compound  system  method  remark  result
Pd/Si-terminated Fe2P-type Pd2Si(0001) with one adsorbed N atom per cell  cut with its top layer 1.75 Å above the next (Pd/Si) layer, termination variant 1, 145 Å² surface cell  r²SCAN  -  mean Pd-N bond length between added atoms and the substrate 2.32 Å; mean Si-N bond length between added atoms and the substrate 1.75 Å
gas-phase ligand-exchange reaction NbBr5 + Zn(C2H5)2 → Nb(C2H5)Br4 + Zn(C2H5)Br  -  PBE0-D3(BJ)//ωB97X-D3(BJ)  not checked against measurements  reaction enthalpy at 298 K -67.2 kJ/mol
(Gd, Nb) co-doped monoclinic ZrO2 (P21/c) with 3.12% Gd and 3.12% Nb on the cation sites  unstressed, disorder represented by a single Zr30GdNbO64 quasirandom cell  LDA  not checked against measurements  shortest edge of the pseudocubic cell 5.089 Å; middle edge of the pseudocubic cell 5.189 Å; longest edge of the pseudocubic cell 5.239 Å
gaseous N2F2  name: difluorodiazene  CCSD(T)//ωB97X-D3(BJ)  -  vertical ionization energy 13.88 eV; adiabatic ionization energy 12.71 eV
hydroxylated (-111) face of monoclinic-phase ZrO2 bearing 4.5 bridging OH groups per square nanometer  surface Zr atom (bonded to 6 O, and to O of the adsorbate; 1.5 Å below the adsorbate-free surface's top heavy atom) beside the adsorbed product of the step (O)2Zr(C5H5)(NMe2)* + H2O → (O)2Zr(C5H5)(OH)* + HNMe2 (earlier: ZrCp(NMe2)3 binds at O-H and loses NMe2 as HNMe2, then the grafted group loses NMe2 as HNMe2 to another O-H), adsorbed at a surface density of 0.75 × 10¹⁴ per cm²  PBEsol ΔSCF on r2SCAN+rVV10 geometries  its lab check passed, but had no case like this; its calibration, in a metal, may not carry over; the product may have lower forms; less sure for a transition metal in a compound  core-level Zr 3d5/2 binding energy (from the vacuum level of the adsorbate-free surface, calibrated to one measured line) 185.82 eV
cyclo[CH2CH2CH2CH2CH2]* ⟶ cyclo[CH2CH2CH2CH2CH]* + H* on TaSi2(10-12) with Si termination  -  optB88-vdW//rev-vdW-DF2  not checked against measurements  reaction energy (each species adsorbed separately) -0.11 eV
tausonite (strontium titanium trioxide)  interstitial Zn atom  r²SCAN  -  Bader charge of the Zn atom (defect charge +2) 1.22 e
gas-phase CO⁺ formation via e⁻ + PtCl(CO)2 → PtCl(CO) + CO⁺ + 2e⁻  -  ωB97M-V//ωB97X-D3(BJ)  not checked against measurements  thermochemical threshold energy at 0 K 15.01 eV